Computed values

formula, symmetry, system, experimental value, theory, remark, result
Co, Fm3̄m, -, a = 3.561 Å (cubic), r2SCAN meta-GGA, -, a 3.511 Å
gaseous Ni(CH3CH(CH3)O)Cl, -, -, -, ωB97X-D3(BJ), -, μ 3.28 D
hexagonal La2O3, P-3m1, "Fe on La's site, charge +2, spin 7/2, about Cs symmetry, nucleus: O with 1 Fe at 1.91 Å and 3 La at 2.48 to 2.62 Å, 1.91 Å from the atom with the most spin, mean of 2 alike", -, r2SCAN on HSE06 geometries, in a test radical the isotropic part was over 25% off the all-electron value, "¹⁷O isotropic hyperfine coupling constant -8.73 MHz; axial component of the ¹⁷O hyperfine tensor, (A∥ − A_iso)/2 -0.96 MHz"
single Al adatom on the Al_0.75Ag_0.25 surface alloy on Al(111) (alloyed in the top layer only), -, -, -, transition-state theory on r2SCAN+rVV10, "not checked against measurements; the added element's arrangement is assumed; the prefactor is assumed, and may be tenfold off", exchange rate per path with a surface atom at 25 °C 29000 s⁻¹; exchange rate per path with a surface atom at 100 °C 1.3e+06 s⁻¹; exchange rate per path with a surface atom at 250 °C 9.8e+07 s⁻¹; exchange rate per path with a surface atom at 400 °C 1.1e+09 s⁻¹
cubic O₃Y₂, Ia3̄, "copper dopant on an yttrium site (Cu_Y), charge +2, spin 1, on the Y site with 6 O at a mean 2.28 Å, about C1 symmetry, nucleus: Cu with 4 O at 1.85 to 1.90 Å, part of the defect, 3.05 Å from the atom with the most spin", -, r2SCAN on HSE06 geometries, "not checked against measurements; a lower, rearranged state exists", ⁶³Cu NQCC (eQV_zz/h) 76.9 MHz
hydroxylated (1̄11) face of monoclinic-phase ZrO₂ bearing 4.5 bridging OH groups per square nanometer, -, "surface O atom (bonded to 2 H and Zr; donating an H bond to I; 1.0 Å above the adsorbate-free surface's top heavy atom) beside reacted HI (split into I (on Zr) and H (on O)), coverage 0.75 × 10¹⁴ cm⁻²", -, r2SCAN on r2SCAN+rVV10 geometries, other products may be lower, "Bader effective charge of oxygen in the ground state -1.33 e; Bader atomic charge q(O) in the core-hole final state, hole charge counted -0.90 e"
amorphous In-Ga-Zn oxide (In:Ga:Zn = 4:1:1), -, "H atom (neighbours In at 1.80 Å (which has 5 O), In at 2.22 Å (4 O); nearest O at 2.48 and 2.70 Å; H at 2.28 Å) at an O vacancy holding two H (charge 0; as two H on metals; the missing O was bonded to 4 In; nearest metals In at 2.1 Å, In at 2.2 Å, In at 2.3 Å, In at 2.4 Å and Ga at 3.2 Å)", -, LAK on r2SCAN geometries, "such values missed their lab check, which had only other elements; a learned potential made the glass", NQCC C_Q for ²H 0.056 MHz; quadrupole asymmetry parameter η 0.24
a-InGaO (In:Ga = 1:5), -, "O atom (bonded to 1 In and 2 Ga; to 1 In and 3 Ga without the defect; 3.24 Å from the defect) at an O vacancy holding two H (charge 0; as two H on metals; the missing O was bonded to 3 Ga; nearest metals Ga at 2.0 Å, Ga at 2.1 Å, Ga at 2.5 Å, Ga at 3.4 Å and In at 3.5 Å)", -, r2SCAN meta-GGA, such values missed their lab check; a learned potential made the glass, electric quadrupole coupling constant C_Q of the O-17 nucleus 4.07 MHz; quadrupole asymmetry parameter η 0.74
bare Ru(0001), -, "band of the bend of CH bonded to two C and Ru (the 6th highest in wavenumber of 7 such; 3 modes per cell) at the reacting site after the step C5H5* → C5H4* + H* (earlier: Cp is adsorbed alone), 1.0 nm² cell", -, r2SCAN+rVV10, not checked against measurements; the product may have lower forms, IR intensity per cell with the field normal to the surface 25 km/mol
4H-CSi, P6₃mc, "osmium dopant on a silicon site (Os_Si), 4H polytype, charge +1, spin 1/2, on the quasi-cubic site of Si, about Cs symmetry, nucleus: Si with 4 C at 1.87 to 1.91 Å, 3.11 Å from the atom with the most spin, mean of 4 alike", -, PBEsol on HSE06 geometries, the isotropic part lacks core polarization, Fermi-contact hyperfine coupling a for silicon-29 -28.9 MHz; anisotropic part b of the silicon-29 hyperfine interaction (where A∥ = a + 2b) -4.00 MHz
"titanium-doped HfO₂, monoclinic P21/c polymorph, 6.25% cation-site doping", -, "εxx = εyy = 0% referred to the polar phase's (001) plane, this phase's own lowest-energy orientation, one SQS realization, Hf₃₀Ti₂O₆₄", -, DFT-LDA, not checked against measurements, total energy relative to the ferroelectric orthorhombic (Pca2_1) film -48.7 meV per formula unit
H-transfer step AlH₃(N(CH₃)₃)* → AlH₂(N(CH₃)₃)* + H* on Ir(111) carrying 6.8 preadsorbed Cl per nm², -, 1.03 nm² of surface per periodic cell, -, harmonic transition-state theory on optB88-vdW//rev-vdW-DF2, "the same calculation in rev-vdW-DF2 missed its lab check on clean surfaces' barriers; the saddle has no imaginary mode on a rigid slab; may be too fast, as any rise to the separated fragments isn't counted", "log10 γ (reaction probability per gas-phase collision with the surface, no blocking by the layer, 300 °C) 0.0"
1L-NbOBr₂ in the NbOI₂-type phase, -, "biaxially strained by -1%, homogeneous polarization reversal with the lattice clamped", -, HSE06 on r2SCAN+rVV10 geometries, not checked against measurements; not at this method's own saddle, polarization switching barrier 11.56 meV per 8-atom cell
a free-standing (111) film of 6 cation layers cut from monoclinic (P21/c) HfO2, -, "bare, doped with 2 Y for Hf and 1 O vacancy per 49 Å² cell, dopants in the second cation layer", -, r2SCAN+rVV10, this method missed its lab check, yttrium segregation energy with respect to the slab center (negative values favor segregation) -0.587 eV per Y
wurtzite AlN, P63mc, "Y on Al's site next to Zn on Al's site, charge +1, spin 1, about C1 symmetry, nucleus: Al with 4 N at 1.87 to 1.91 Å, 4.34 Å from the atom with the most spin", -, r2SCAN on HSE06 geometries, -, ²⁷Al quadrupolar coupling constant 4.50 MHz; Voronoi spin population of the atom -0.003 electrons
decomposition of SiH₂I₂* to SiH₂I* + I* over silicon-terminated tetragonal MoSi₂(112) with preadsorbed chlorine (8.1 atoms/nm²), -, 1.24 nm² of surface per periodic cell, -, RPBE//rev-vdW-DF2, "the surface itself rearranges; the layer rearranges into a higher form than its reference, and a lower one may exist; the layer rearranges into a lower form than its reference; the layer has a lower arrangement that the search missed; may include a further rebuilding of the surface; the barrier may be too low, as DFT didn't follow the whole path", "reverse barrier height, Eb,rev, from products at infinite separation on the surface 0.50 eV"